DFT results

a-SiO2 with a surface OH coverage of 4.1 per nm², reaction [C4H10O3P]* + Mo(PhEt)2 → [C4H10O3P]Mo(PhEt)* + PhEt (Mo(PhEt)2 = bis(ethylbenzene)molybdenum) at a full inhibitor layer of butylphosphonic acid (bound by BuPO3H2 + OH* → PC4H10O3* + H2O; 3.4 per nm²), less one molecule per cell,, 1.45 nm² cell, gas at 10 Pa | transition-state theory on HSE06-D3(BJ)//r2SCAN+rVV10 (remark: not checked against measurements; no saddle was found; one patch of a glass that a learned potential made; the products lie above the transition state; the slab has a lower form; with estimated vibrations) | base-10 logarithm of the reactive sticking coefficient, 250 °C: -26.7
a-HfO2 with a surface OH coverage of 6.7 per nm², reaction O-H* + Ru(EtCp)2 → O-Ru(EtCp)* + EtCpH (Ru(EtCp)2 = bis(ethylcyclopentadienyl)ruthenium) at a full inhibitor layer of 3-hexyne (bound by hexyne + H* → C6H11*; 2.5 per nm²), less one molecule per cell,, 1.19 nm² cell, gas at 10 Pa | transition-state theory on HSE06-D3(BJ)//r2SCAN+rVV10 (remark: not checked against measurements; from a constrained structure, not a true saddle; one patch of a glass that a learned potential made; with estimated vibrations) | base-10 logarithm of the reactive sticking coefficient, 250 °C: -21.9
clean Ru(0001) surface, reaction RuO4 → RuO3* + O* at a full inhibitor layer of butyl(dimethylamino)dimethylsilane (bound by SiMe2(nBu)(NMe2) → SiC8H20N* + ½ H2; 1.9 per nm²), less one molecule per cell,, 1.57 nm² cell, gas at 10 Pa | transition-state theory on optB88-vdW//r2SCAN+rVV10 (remark: not checked against measurements; an unconfirmed saddle; with estimated vibrations) | base-10 logarithm of the reactive sticking coefficient, 250 °C: 0.0
the gas-phase ligand exchange Si(OCH3)4 + AlH3 → SiH(OCH3)3 + AlH2(CH3O) | transition-state theory with Eckart tunneling on ωB97M-V//ωB97X-D3(BJ) (remark: not checked against measurements; overstated, as the saddle lies below the reactants) | log10 of the fraction of collisions leading to reaction at 100 °C (high-pressure limit): -1.3 | log10 of the fraction of collisions leading to reaction at 200 °C (high-pressure limit): -1.9 | log10 of the fraction of collisions leading to reaction at 300 °C (high-pressure limit): -2.3 | log10 of the fraction of collisions leading to reaction at 400 °C (high-pressure limit): -2.5
gas-phase ligand exchange Ir(MeCp)(chd) + Al(CH3)3 → Ir(CH3)(chd) + Al(MeCp)(CH3)2, chd: 1,3-cyclohexadiene | transition-state theory with Eckart tunneling on ωB97M-V//ωB97X-D3(BJ) (remark: not checked against measurements; in ωB97M-V at 300 °C it's limited by the products' separation, so only an upper bound) | log10 of the fraction of collisions leading to reaction at 100 °C (high-pressure limit): -25.0 | log10 of the fraction of collisions leading to reaction at 200 °C (high-pressure limit): -19.5 | log10 of the fraction of collisions leading to reaction at 300 °C (high-pressure limit): -16.0 | log10 of the fraction of collisions leading to reaction at 400 °C (high-pressure limit): -13.8
bare Mo(110), reaction MoCl5 → MoCl4* + Cl* at a full inhibitor layer of benzaldehyde (bound by benzaldehyde → C7H5O* + ½ H2; 2.0 per nm²), less one molecule per cell,, 1.54 nm² cell, gas at 10 Pa | transition-state theory on r2SCAN+rVV10 (remark: not checked against measurements; an upper limit; with estimated vibrations) | base-10 logarithm of the reactive sticking coefficient, 400 °C: 0.0
gas-phase reaction between MoO2Cl2 and atomic H yielding MoO2Cl and HCl by abstraction | transition-state theory with Eckart tunneling on ωB97M-V//ωB97X-D3(BJ) (remark: not checked against measurements; a lower saddle may exist) | log10 of the fraction of collisions leading to reaction at 100 °C (high-pressure limit): -4.7 | log10 of the fraction of collisions leading to reaction at 200 °C (high-pressure limit): -4.2 | log10 of the fraction of collisions leading to reaction at 300 °C (high-pressure limit): -3.8 | log10 of the fraction of collisions leading to reaction at 400 °C (high-pressure limit): -3.5
amorphous Si3N4 with 4.3 NH2 and 4.3 NH per nm², reaction [C2H3O2]* + Mo(C6H6)2 → [C2H3O2]Mo(C6H6)* + C6H6 at a full inhibitor layer of acetic acid (bound by AcOH + NH2* → C2H3O2* + NH3; 4.3 per nm²), less one molecule per cell,, 1.16 nm² cell, gas at 10 Pa | transition-state theory on ωB97M-V//r2SCAN+rVV10 (remark: not checked against measurements; a structure isn't fully relaxed; from a constrained structure, not a true saddle; its edge-sharing tetrahedra may be unusually reactive; one patch of a glass that a learned potential made; the slab has a lower form; the true top may be higher; with estimated vibrations) | base-10 logarithm of the reactive sticking coefficient, 250 °C: -3.4
gas-phase ligand-exchange reaction IrF6 + Zn(C2H5)2 → Ir(C2H5)F5 + Zn(C2H5)F | transition-state theory with Eckart tunneling on ωB97M-V//ωB97X-D3(BJ) (remark: not checked against measurements; in ωB97M-V at 300 °C it's limited by collisions, so only an upper bound; one step's saddle wasn't found in DFT; overstated, as the saddle lies below the reactants; the pair may be trapped as a complex; strong spin-orbit coupling is left out) | log10 of the fraction of collisions leading to reaction at 100 °C (high-pressure limit): 0.0 | log10 of the fraction of collisions leading to reaction at 200 °C (high-pressure limit): 0.0 | log10 of the fraction of collisions leading to reaction at 300 °C (high-pressure limit): 0.0 | log10 of the fraction of collisions leading to reaction at 400 °C (high-pressure limit): 0.0
bare TiN(100), reaction Mo(NtBu)2(NMe2)2 → Mo(NtBu)2(NMe2)* + NMe2* (Mo(NtBu)2(NMe2)2 = bis(tert-butylimido)bis(dimethylamido)molybdenum) at a full inhibitor layer of butanal (bound by butanal → C4H7O* + ½ H2; 5.6 per nm²), 1.78 nm² cell, gas at 10 Pa | transition-state theory on optB88-vdW//r2SCAN+rVV10 (remark: not checked against measurements; from a constrained structure, not a true saddle; the inhibitors move aside, over an unknown barrier; with estimated vibrations) | base-10 logarithm of the reactive sticking coefficient, 250 °C: -46.5
clean W(110) surface, reaction MoOCl4 → MoOCl3* + Cl* at a full inhibitor layer of bis(dimethylamino)dimethylsilane (bound by SiMe2(NMe2)2 → SiC4H12N* + C2H6N*; 1.3 per nm²), less one molecule per cell,, 1.48 nm² cell, gas at 10 Pa | transition-state theory on optB88-vdW//r2SCAN+rVV10 (remark: not checked against measurements; an upper limit; with estimated vibrations) | base-10 logarithm of the reactive sticking coefficient, 400 °C: 0.0
gas-phase insertion pathway from TiCl4 + SiCl2 to Ti(SiCl3)Cl3 | transition-state theory with Eckart tunneling on ωB97M-V//ωB97X-D3(BJ) (remark: this method missed its lab check on rates; a lower saddle may exist; overstated, as the saddle lies below the reactants; may be far slower at low pressure) | log10 of the fraction of collisions leading to reaction at 100 °C (high-pressure limit): -3.4 | log10 of the fraction of collisions leading to reaction at 200 °C (high-pressure limit): -3.7 | log10 of the fraction of collisions leading to reaction at 300 °C (high-pressure limit): -3.9 | log10 of the fraction of collisions leading to reaction at 400 °C (high-pressure limit): -4.0